First-principles data

| formula | space group | system | functional | remark | result |
|---|---|---|---|---|---|
| gas-phase dissociative ionization e⁻ + AsMe2(NCO) → AsMe(NCO) + CH3⁺ + 2 e⁻ | - | - | B2GP-PLYP-D3(BJ)//ωB97X-D3(BJ) | not checked against measurements | reaction threshold energy from thermochemistry at 0 K 12.42 eV |
| Al₂O₃ | R3̄c | corundum-type, under uniaxial compressive stress along [101̄0] | PBEsol | past the first instability in r2SCAN | compressive true stress σ_true at 20% compressive strain 125.5 GPa; compressive true stress σ_true at 22% compressive strain 145.2 GPa; compressive true stress σ_true at 24% compressive strain 167.4 GPa; compressive true stress σ_true at 25% compressive strain 176.3 GPa |
| Ru(Me-amd)2(CO)2 adsorbed on Ru/Si-terminated CsCl-type RuSi(110) | - | Me-amd: N,N'-dimethylacetamidinate | rev-vdW-DF2 | this method missed its lab check on binding energies | adsorption Gibbs free energy ΔG_ads(T, p) at T = 200 °C and p = 10 Pa, harmonic approximation 0.54 eV; adsorption Gibbs free energy ΔG_ads(T, p) at T = 300 °C and p = 10 Pa, harmonic approximation 0.87 eV; adsorption Gibbs free energy ΔG_ads(T, p) at T = 400 °C and p = 10 Pa, harmonic approximation 1.19 eV |
| coincidence interface of Al-terminated θ-CuAl2(001) with N-terminated WC-type TaN(0001) | - | 3:15 surface unit cells, twist angle 15°, in-plane strain in TaN of 0.1% and -3.7% | r2SCAN+rVV10 | the same calculation in r2SCAN missed its lab check; an idealized interface; the partner is strained, as a thick film wouldn't be; a lower structure may exist; the parted face is only metastable | interfacial adhesion energy 5.50 J/m2; work of separation with each face keeping its interfacial atoms 6.03 J/m2 |